First-principles data

[CAM-B3LYP] Zn3S2Se (Cmc21), In substituting for Zn (site 3 of 3), 16.7% In (remark: doubtful): total spin moment ms of the cell = 0.250 μ_B, largest atomic spin magnetic moment = 0.118 μ_B
[r2SCAN+D3(BJ)-ATM] KNbO3 (Amm2), N substituting for O (5-fold site), 1 in 24: total spin moment ms of the cell = 1 μ_B, largest atomic spin magnetic moment = 0.669 μ_B
[BLYP] Ca2O4Sn (Pbam, orthorhombic), Na replacing Ca (NaCa), 1 in 8: total spin moment ms of the cell = 1 μ_B, largest atomic spin magnetic moment = 0.159 μ_B
[r2SCAN] Al5AsGaP5 (P3m1, trigonal), Ge replacing Al (GeAl) (site 4 of 5), 1 in 20 (remark: doubtful: the moment doesn't fit the electron count, so bands are partly filled on this k-mesh): total spin moment ms of the cell = 0.775 μ_B, largest atomic spin magnetic moment = 0.100 μ_B
[r2SCAN+D3(BJ)] MoS3SeW (Pmc21, orthorhombic), Sb replacing S (SbS) (site 3 of 3), 1 in 12 (remark: doubtful: the moment doesn't fit the electron count, so bands are partly filled on this k-mesh): total spin moment ms of the cell = 0.885 μ_B, largest atomic spin magnetic moment = 0.153 μ_B
[r2SCAN] O3SiZn (Ibam, orthorhombic), Sb replacing Si (SbSi), 1 in 12: total spin moment ms of the cell = 1 μ_B, largest atomic spin magnetic moment = 0.193 μ_B
[r2SCAN] Ba2LaNbO6 (C2/m, monoclinic), Ga replacing Nb (GaNb), 1 in 4: total spin moment ms of the cell = 2 μ_B, largest atomic spin magnetic moment = 0.301 μ_B
[r2SCAN+rVV10] AsP3, Pb replacing As (PbAs) in a sheet, 1 in 12: total spin moment ms of the cell = 1 μ_B, largest atomic spin magnetic moment = 0.154 μ_B
[LDA] Ge2N4Zr (Cc, monoclinic), In replacing Zr (InZr), 25% In: total spin moment ms of the cell = 0.999 μ_B, largest atomic spin magnetic moment = 0.385 μ_B
[PBEsol] RbCrCl3 (P-1), neutral Cr vacancy (4-fold site), 30-atom cell (remark: not the ground state; doubtful: it relaxed to a cell whose proportions differ from the given one's by over 8%): total spin moment ms of the cell = 18 μ_B, largest atomic spin magnetic moment = 3.446 μ_B
[AM05+U] kagome-staircase Ni3O8V2, F replacing O (F_O) (site 2 of 3), 1 in 16: total spin moment ms of the cell = 13 μ_B, largest atomic spin magnetic moment = 1.776 μ_B
[r2SCAN] VSe (Cmcm), Mo substituting for V, 1 in 16: total spin moment ms of the cell = 1 μ_B, largest atomic spin magnetic moment = 2.494 μ_B